{"compound": "BH3 adsorbed on Ir(211) precovered with 3.7 B per nm²", "system": "1.09 nm² cell", "method": "rev-vdW-DF2", "remark": "a bond is so stretched that an adsorbate may be little more than its pieces; an adsorbed state may be short-lived", "nearest-neighbour B_ads–Ir_surf distance [Å]": 2.18, "nearest-neighbour H_ads–Ir_surf distance [Å]": 1.66, "B-H bond length of the adsorbed species [Å]": 1.20}